With one-shot HSE06 on r2SCAN+rVV10 orbitals and geometries, we obtain for a free-standing (112) film of 8 cation layers cut from tetragonal (P42/nmc) ZrO2 (indexed on a 3.6 × 3.6 × 5.2 Å cell, with 3 × (O replaced by NH) on each face per 37 Å² cell) (remark: this method missed its lab check; sensitive to the arrangement of H; the k-mesh can miss a band edge) an ionization energy from the bulk VBM averaged over both surfaces of 6.30 eV. With one-shot HSE06 on r2SCAN+rVV10 orbitals and geometries, we obtain for a free-standing (-101) film of 8 cation layers cut from monoclinic (P21/c) Hf0.5Zr0.5O2 (Hf and Zr in alternate planes, with 1 × (O replaced by 2 F) on each face per 35 Å² cell) (remark: this method missed its lab check; the k-mesh can miss a band edge) an ionization energy from the bulk VBM averaged over both surfaces of 9.39 eV. Calculations on a freestanding (011)-oriented HfO2 thin film 8 cation layers thick, cut from the ferroelectric orthorhombic Pca2_1 phase (polar along c, added Cl⁻/H⁺ ion pairs at 1 per 37 Å² cell, anion on the positive face and cation on the negative) with HSE06 on r2SCAN+rVV10 geometries (remark: this method missed its lab check; sensitive to the arrangement of H; the k-mesh can miss a band edge) yield a bulk-referenced ionization potential of the positively polarized surface of 9.72 eV and a depth of the bulk valence band maximum below the vacuum level of the negative polar face of 6.84 eV. With one-shot HSE06 on r2SCAN+rVV10 orbitals and geometries, we obtain for a freestanding (010)-oriented film of θ-phase Al2O3 (C2/m, 5 cation layers thick) (indices defined for lattice constants 11.8, 2.9, 5.6 Å, nothing adsorbed) (remark: this method missed its lab check; it may have no barrier to the lower form; only metastable; the k-mesh can miss a band edge) a bulk-referenced ionization potential on the side with the higher vacuum level of 9.16 eV and an ionisation energy from the bulk band edge (face with the lower vacuum level) of 8.23 eV. With r2SCAN+rVV10, we obtain for a free-standing (210) film of 5 cation layers cut from brookite (Pbca) TiO2 (indexed on a 9.2 × 5.4 × 5.1 Å cell, bare) (remark: not checked against measurements; the k-mesh can miss a band edge) an ionisation energy (mean of both faces) of 7.53 eV, an EA (average of both surfaces) of 4.88 eV and a theoretical E_gap (counting any surface states) of 2.65 eV.